Calculations on gaseous ScHCl (name: chlorohydridoscandium) with ωB97M-V//ωB97X-D3(BJ) (remark: not checked against measurements; spin-contaminated) yield an adiabatic electron affinity of 1.00 eV.
Calculations on Si on N's site in wurtzite AlN [P63mc] (net spin 2 μB at charge +1 and 1 μB at charge 0) with DD-r2SCAN (remark: the carrier changes its orbital on the way; such barriers missed their lab check, and real ones can be far lower) yield a hole capture barrier from Marcus theory (initial charge state 0) of 1.20 eV.